When CoZnSi2As2 in No. 160 is calculated with DFT-PBEsol, the electronic density of states near the Fermi level (within about 0.2 eV) is 0.465 states/eV per atom.